At the r2SCAN level, Y2PdAg [P4/mmm] (remark: without LO-TO splitting) shows a maximum zone-center phonon frequency (no LO-TO splitting) of 171 cm-1. At the PBEsol level, γ-titanium aluminide (under uniaxial strain of -3% in the [001] direction) shows a density of states N(E) averaged over approximately EF ± 0.2 eV of 0.895 states/eV per atom, a mean carrier speed at the Fermi energy of 3.694 10⁵ m/s, an energy difference ΔE with respect to the unstrained lattice of 4.283 meV/atom and a σ (uniaxial, tension positive) of -2.825 GPa.